Computed values

Crystal, Space group, Method, Magnetic moment [μB per atom]
AgAuP2O6, C2, PBE, 0.00
CsMnFe₃F₁₂, R3m, r2SCAN, 0.00
MnSbF₇, C2/m, r2SCAN+rVV10, 0.00
NaMnCrI6, R3, r2SCAN, 0.89
LiFeCrNbO6, R3, r2SCAN+U, 0.20
Gd₂AuGe₆, C2/m, r2SCAN, 0.00
Pb2CoWO6, C2/m, r2SCAN+U, 0.00
tetragonal Ruddlesden-Popper Sr3Hf2O7, I4/mmm, PBE0, 0.00